Simulation summary

As1 La2 Se1 [P4/mmm] was studied in LDA, where its lowest zone-centre optic mode frequency (negative when imaginary) equals 77.15 cm⁻¹.

Au1 Hf1 Ta1 [P4/nmm] was studied in PBEsol, where its in-plane ρλ product equals 8.555 10⁻¹⁶ Ω m², its ρλ figure of merit for c-axis transport equals 19.85 10⁻¹⁶ Ω m², its isotropic Poisson ratio (VRH) equals 0.323, its longitudinal acoustic velocity (polycrystalline average) equals 3.963 km/s, its transverse wave speed cT in a polycrystalline solid equals 2.025 km/s and its Debye temperature ΘD from the average sound velocity equals 255.8 K.